DFT results

cubic Fe1 Li1 Nb1 Sn1 (F-43m) was studied in SevenNet-l3i5+D3(BJ) (machine-learned potential) (remark: without LO-TO splitting), where its highest zone-center phonon equals 513 cm-1.
Within Stillinger-Weber (force field), tetragonal ordered ZnSe0.5Te0.5 (I-42d) (remark: without LO-TO splitting) is found to have a highest zone-center phonon of 318 cm-1.
tetragonal Cr2 Ga4 Sc1 (I4/mmm) was studied in DFT-PBEsol (remark: without LO-TO splitting), where its highest zone-center phonon equals 294 cm-1.
Within DFT-PBEsol, monoclinic Cd1 O3 Sn1 Zn1 (P2_1/m) (remark: without LO-TO splitting) is found to have a highest zone-center phonon of 545 cm-1.